First-principles data

* zinc-blende gallium bismuthide: LDA volume 31 Å³/atom
* Cd3MgS2Se2 (Cmm2): r2SCAN volume 26 Å³/atom
* MnFeNi₆ (P4/mmm), biaxial ε∥ = -1%, (001) plane: MACE-MPA-0 (machine-learned potential) volume 11 Å³/atom
* Ba₂ZrTiO₆ (Fm3̄m), -2.4% strain applied along the [001] axis: SevenNet-0+D3(BJ) (machine-learned potential) volume 14 Å³/atom
* ordered Sc₀.₅In₀.₅N (P6̄m2), +2.4% strain applied along the [0001] axis: PET-OMat-S (machine-learned potential) volume 15 Å³/atom
* Sr3ZrTiO7 (I4mm): PBEsol volume 14 Å³/atom
* Sn2NbZrO6 (P4/mmm): PBEsol volume 14 Å³/atom
* ScTiN2 (Pmmn), +1% uniaxial strain along [010]: PBE volume 11 Å³/atom